formula	space group	case	method	remark	result
(11-20) PtAu surface	#187	9.7 Å film	DFT (PBEsol)	doubtful	density of states within about 0.2 eV of the Fermi level 0.661 states/eV per atom
AgCuAl	#44	-	DFT (PBEsol)	-	density of states within about 0.2 eV of the Fermi level 0.223 states/eV per atom; mean Fermi velocity 10.95 10⁵ m/s
tellurium (Te)	#65	(100) surface, 11.3 Å film	DFT-LDA	doubtful	density of states within about 0.2 eV of the Fermi level 0.487 states/eV per atom
ZrTaC2	P4/mmm	(110) surface, 4.6 Å film	DFT-LDA	-	density of states within about 0.2 eV of the Fermi level 0.319 states/eV per atom
IrAgSi2	Pmn21	-	DFT (PBEsol)	-	density of states within about 0.2 eV of the Fermi level 0.338 states/eV per atom
Ti2VN3	I4/mmm	(110) surface, 8.3 Å film	r²SCAN+rVV10	-	density of states within about 0.2 eV of the Fermi level 0.490 states/eV per atom
(10-10) Nb2N3 surface	#164	10.4 Å film	DFT (PBEsol)	-	density of states within about 0.2 eV of the Fermi level 0.305 states/eV per atom
(11-20) VBC surface	#187	4.1 Å film	DFT (PBE)	doubtful	density of states within about 0.2 eV of the Fermi level 0.329 states/eV per atom
(010) NbMo surface	#65	13.6 Å film	DFT (PBEsol)	-	density of states within about 0.2 eV of the Fermi level 0.800 states/eV per atom
(100) WGeSn surface	#12	17.3 Å film	DFT (PBE)	-	density of states within about 0.2 eV of the Fermi level 0.572 states/eV per atom
ThCr2Si2-type LaCo2P2	I4/mmm	(101) surface, 10.6 Å film	DFT (PBE)	-	density of states within about 0.2 eV of the Fermi level 0.798 states/eV per atom; spin polarisation near the Fermi level 0.81 %; largest spin moment on one atom 0.022 μB
ZrTiN2	R-3m	-	DFT (PBEsol)	-	density of states within about 0.2 eV of the Fermi level 0.405 states/eV per atom